With r2SCAN, we obtain for the (122) twin in C54-TiSi$_2$ (a < b < c setting) (remark: not checked against measurements) a grain boundary energy of 1.357 J/m² and an excess volume per area of 0.14 Å.
With PBEsol, we obtain for the asymmetric 24.2° tilt grain boundary about [0001], (8 -9 1 0)/(2 -1 -1 0) in hcp Ru (remark: not checked against measurements) a grain boundary energy of 2.19 J/m².
With RPBE, we obtain for asymmetric Σ3 (441)/(225) tilt boundary about [1-10] in face-centred cubic gold (remark: the same calculation in r2SCAN missed its lab check; sensitive to the k-points) a grain boundary energy of 0.126 J/m².
Calculations on the Σ5 (110)/(7-10)[001] asymmetric tilt grain boundary in bcc Mo with r2SCAN (remark: this method missed its lab check) yield a grain boundary energy of 2.204 J/m² and an excess volume per area of 0.24 Å.
With RPBE, we obtain for the Σ5 (310)[001] symmetric tilt grain boundary in fluorite NiSi2 (remark: not checked against measurements) a grain boundary energy of 0.690 J/m².
Calculations on the Σ9 (110) twist grain boundary in fcc Rh with PBEsol (remark: the same calculation in r2SCAN missed its lab check) yield a grain boundary energy of 1.861 J/m².
With PBEsol, we obtain for the Σ49 (853)[-111] symmetric tilt grain boundary in fcc Ir (remark: the same calculation in r2SCAN missed its lab check) a grain boundary energy of 1.794 J/m².
With PBEsol, we obtain for the asymmetric 52.2° grain boundary (3 -4 0)/(2 -11 10) (Σ75) in fcc Ag (remark: not checked against measurements; a lower structure may exist; sensitive to the k-points; may depend on the cell's size) a grain boundary energy of 0.64 J/m².
Calculations on the (30-31) twin boundary in WC-type WC with r2SCAN (remark: not checked against measurements) yield a grain boundary energy of 3.394 J/m² and an excess volume per area of 0.23 Å.
Calculations on the (10-13) twin GB in TaN (WC prototype) with r2SCAN (remark: not checked against measurements) yield a grain boundary energy of 2.235 J/m² and an excess volume per area of 0.31 Å.
Calculations on the Σ39 (111) twist grain boundary in fcc Cu with PBEsol (remark: the same calculation in r2SCAN missed its lab check) yield a grain boundary energy of 0.424 J/m².
Calculations on the Σ9 (771)/(-5-57)[1-10] asymmetric tilt grain boundary in diamond-cubic C with PBEsol (remark: not checked against measurements; a lower structure may exist) yield a grain boundary energy of 2.778 J/m².